First-principles data

compound & system & theory & remark & reaction threshold energy from thermochemistry at 0 K [eV] \\
\hline
gas-phase dissociative ionization e⁻ + SiI(NMe2)2 → Si(NMe2)2⁺ + I + 2 e⁻ & - & ωB97M-V//ωB97X-D3(BJ) & not checked against measurements & 8.88 \\
gas-phase dissociative ionization e⁻ + SiBr(OMe)2 → SiBr(OMe)⁺ + OCH3 + 2 e⁻ & - & CCSD(T)//ωB97X-D3(BJ) & not checked against measurements & 11.90 \\
the gas-phase dissociative ionization e⁻ + SnH3Br → SnH3 + Br⁺ + 2 e⁻ & - & B2GP-PLYP-D3(BJ)//ωB97X-D3(BJ) & not checked against measurements & 15.08 \\
gas-phase electron-impact dissociative ionization GeHBr3 + e⁻ → H⁺ + GeBr3 + 2e⁻ & - & r2SCAN-D4//ωB97X-D3(BJ) & not checked against measurements & 16.59 \\
gas-phase ion-pair process e⁻ + NiBr(NH2) → NiBr⁺ + NH2⁻ + e⁻ & - & r2SCAN-D4//ωB97X-D3(BJ) & not checked against measurements; a ground state's spin is unsure & 11.38 \\
dissociative attachment of a free electron to InH(OH) (gas phase, products In(OH)⁻ and H) & - & ωB97M-V//ωB97X-D3(BJ) & not checked against measurements & 0.86 \\
dissociative attachment of a free electron to NbF2Cl2 (gas phase, products NbF2Cl⁻ and Cl) & - & r2SCAN-D4//ωB97X-D3(BJ) & not checked against measurements; a ground state's spin is unsure & 2.96 \\
gas-phase dissociative ionization e⁻ + Ge(iPr)Cl3 → Ge(iPr)Cl2 + Cl⁺ + 2 e⁻ & - & PBE0-D3(BJ)//ωB97X-D3(BJ) & not checked against measurements & 16.93 \\
reaction CH3CF2CH3(g) + e⁻ → CH3CF2(g) + CH3⁻(g) & parent molecule: 2,2-difluoropropane & B2GP-PLYP-D3(BJ)//ωB97X-D3(BJ) & not checked against measurements & 4.00 \\
gas-phase electron-impact dissociative ionization Al(NCO)2 + e⁻ → NCO⁺ + Al(NCO) + 2e⁻ & - & CCSD(T)//ωB97X-D3(BJ) & not checked against measurements & 14.88 \\
gas-phase electron-impact dissociative ionization HNO + e⁻ → H⁺ + NO + 2e⁻ & - & CCSD(T)//ωB97X-D3(BJ) & not checked against measurements & 15.60 \\
gas-phase dissociative electron attachment e⁻ + Te(OMe) → Te⁻ + OCH3 & - & ωB97M-V//ωB97X-D3(BJ) & not checked against measurements & 0.17 \\